Simulation summary

C$_3$PZr$_4$ (11$\bar{2}$0) (space group No. 166), 5.1 Å film
functional: HSE06
average DOS within approximately ±0.2 eV of the Fermi level: 0.307 states/eV per atom

ordered Zr$_{0.4}$Ti$_{0.6}$N (space group No. 71)
functional: PBEsol
average DOS within approximately ±0.2 eV of the Fermi level: 0.411 states/eV per atom
Voigt–Reuss–Hill shear modulus: 174.2 GPa
isotropic Young's modulus in the Voigt–Reuss–Hill (VRH) scheme: 432.5 GPa
Poisson's ratio ν$_H$ in the Hill approximation: 0.242
polycrystalline longitudinal sound velocity: 8.986 km s⁻¹
transverse elastic wave velocity in the polycrystal: 5.244 km s⁻¹

MoPd$_5$, film, in (10$\bar{1}$0) orientation,, about 8 Å thick ({11-20} on the underlying hexagonal axes), with Pt for the outermost Pd
functional: r²SCAN
average DOS within approximately ±0.2 eV of the Fermi level: 1.057 states/eV per atom

ScHCl (space group R-3m), sheet, 1 layer
functional: HSE06+D3(BJ)
average DOS within approximately ±0.2 eV of the Fermi level: 0.157 states/eV per atom

CSiV$_3$ (110) (space group No. 63), 5.8 Å film
functional: r²SCAN
average DOS within approximately ±0.2 eV of the Fermi level: 0.841 states/eV per atom

TiRh2Sn (space group I4/mmm), (100) surface, 6.1 Å film
functional: r²SCAN
average DOS within approximately ±0.2 eV of the Fermi level: 0.776 states/eV per atom

NV$_2$Zn (10$\bar{1}$0) (space group No. 194), 7.4 Å film
functional: HSE06
average DOS within approximately ±0.2 eV of the Fermi level: 0.511 states/eV per atom

VCr8 (space group I4/mmm), (100) surface, 4.2 Å film
functional: r²SCAN
remark: doubtful: the cells may be in different spin or electronic states, so their differences needn't come from the stated change
average DOS within approximately ±0.2 eV of the Fermi level: 0.750 states/eV per atom